At the r2SCAN+rVV10 level, melt-quenched amorphous Ti0.58Hf0.37Ge0.05O2 (remark: a learned potential made the glass) shows a density of 6.03 g/cm³.